DFT results

PBE+D3 predicts that RhO2H (space group Pnnm) has a computed energy gap of 1.00 eV.